Computed values

Compound; Symmetry; Functional; DOS effective mass md* of the conduction band [m0]; Effective density of states in the conduction band at 300 K [cm^-3]; ΔE to next CB [eV]; Effective mass (holes) [m0]; Hole DOS mass mdh [m0]; VB effective density of states at 300 K [cm^-3]
CsAsP2O8; P-3; r2SCAN; 1.4; 4.2e+19; 2.96; 3.9; 6.5; 4.1e+20
ZnB4O7; Cmcm; r2SCAN; 0.69; 1.4e+19; 0.40; 1.6; 2.5; 9.7e+19